Calculated properties

otherwise hydrogen-terminated Si(001) 2x1 surface with rebonded SB-type steps, reaction AsCl3(g) → AsCl2* + Cl* (dissociative adsorption) at two neighbouring rebonded atoms at a step's foot (bare Si and bare Si), in-plane supercell area 4.73 nm² by ωB97M-V//r2SCAN+rVV10 (remark: not checked against measurements) -> adsorption energy before reaction (negative if bound) -1.67 eV, reaction energy with the separated reactants as the zero of energy, to the product -3.73 eV